With PW6B95-D3(BJ)//ωB97X-D3(BJ), we obtain for the gas-phase oxidative-addition pathway from W(CO)5 + CH3OH to WH(CH3O)(CO)5 (remark: the same calculation in ωB97M-V missed its lab check on transition metals' reaction enthalpies; the path may end in a higher isomer of the product) a H(products) − H(reactants) at 298 K of -16.0 kJ mol⁻¹.
Calculations on the gas-phase conversion of Hf(CH3O)4 to Hf(CH3O)3I via protonolysis by HI with release of CH3OH with ωB97M-V//ωB97X-D3(BJ) (remark: this method missed its lab check on transition metals' reaction enthalpies) yield a H(products) − H(reactants) at 298 K of -25.1 kJ mol⁻¹, a Gibbs free energy of reaction at 100 °C and 1 bar of -30.5 kJ mol⁻¹, a Gibbs free energy of reaction at 200 °C and 1 bar of -32.9 kJ mol⁻¹, a Gibbs free energy of reaction at 300 °C and 1 bar of -35.2 kJ mol⁻¹ and a Gibbs free energy of reaction at 400 °C and 1 bar of -37.6 kJ mol⁻¹.